Simulation summary

a mean-field microkinetic model on optB88-vdW//rev-vdW-DF2 (worse than guessing on published processes) run on Ir growth on Ir(100) by thermal ALD with alternating Ir(C2H4)2Cp and NH₃ pulses, doses: 10 Pa for 2 s then 100 Pa for 10 s, with 5 s purges (remark: this model missed its lab check; the model has no sink for the precursor's carbon, so any that stays limits growth; self-limited growth) finished: net Ir deposition per ALD cycle at 400 °C = 0.90 atoms/nm²